Simulation summary

| formula | space group | system | method | remark | result |
|---|---|---|---|---|---|
| wurtzite AlN | P63mc | O on N's site next to a vacancy of Al, charge 0, spin 1, about Cs symmetry, nucleus: N with 3 Al at 1.87 to 1.88 Å, with the most spin, mean of 2 alike | PBEsol on HSE06 geometries | - | isotropic ¹⁴N hyperfine coupling a 10.1 MHz; axial ¹⁴N hyperfine coupling b (A∥ = a + 2b) 13.9 MHz; quadrupole coupling eQVzz/h of ¹⁴N 3.98 MHz; net spin on the atom (in its Voronoi cell) 0.625 electrons |
| wurtzite GaN | P63mc | P on N's site, charge +1, spin 1/2, about C1 symmetry, nucleus: N with 4 Ga at 1.92 to 1.97 Å, 3.22 Å from the atom with the most spin | DD-PBE0 on HSE06 geometries | - | isotropic ¹⁴N hyperfine coupling a 5.31 MHz; axial ¹⁴N hyperfine coupling b (A∥ = a + 2b) 5.14 MHz; quadrupole coupling eQVzz/h of ¹⁴N -0.46 MHz; net spin on the atom (in its Voronoi cell) 0.095 electrons |
| β-silicon nitride | P6₃/m | Cᵢ, charge +3, spin 1/2, about Cs symmetry, nucleus: N with 3 Si at 1.72 to 1.75 Å, 2.61 Å from the atom with the most spin | r2SCAN on HSE06 geometries | in a test radical the isotropic part was over 25% off the all-electron value | isotropic ¹⁴N hyperfine coupling a 4.95 MHz; axial ¹⁴N hyperfine coupling b (A∥ = a + 2b) 1.22 MHz |
| orthorhombic disilicon dinitride oxide | Cmc2₁ | N_O, charge 0, spin 1/2, about Cs symmetry, nucleus: N with 3 Si at 1.72 Å, 2.65 Å from the atom with the most spin, mean of 2 alike | r2SCAN on HSE06 geometries | in a test radical the isotropic part was over 25% off the all-electron value | isotropic ¹⁴N hyperfine coupling a 9.79 MHz; axial ¹⁴N hyperfine coupling b (A∥ = a + 2b) 3.49 MHz |
| 4H-silicon carbide | - | V_Si-N_C complex, 4H polytype, charge 0, spin 3/2, on the hexagonal site of C and the quasi-cubic site of Si, about Cs symmetry, nucleus: N with 3 Si at 1.78 Å, part of the defect, 3.47 Å from the atom with the most spin | DD-PBE0 on HSE06 geometries | a state with opposed spins is lower; not HSE06's ground state | isotropic ¹⁴N hyperfine coupling a 2.00 MHz; axial ¹⁴N hyperfine coupling b (A∥ = a + 2b) 0.88 MHz; quadrupole coupling eQVzz/h of ¹⁴N -2.10 MHz; net spin on the atom (in its Voronoi cell) 0.052 electrons |
| cubic boron nitride | F-43m | V_N-V_B complex, charge +1, spin 1/2, about Cs symmetry, nucleus: N with 4 B at 1.56 to 1.58 Å, 2.44 Å from the atom with the most spin, mean of 2 alike | HSE06 | - | isotropic ¹⁴N hyperfine coupling a 7.23 MHz; axial ¹⁴N hyperfine coupling b (A∥ = a + 2b) 2.50 MHz; quadrupole coupling eQVzz/h of ¹⁴N 0.27 MHz; field-gradient asymmetry η 0.11; net spin on the atom (in its Voronoi cell) 0.039 electrons; net s spin on the atom (in its PAW sphere) 0.003 electrons |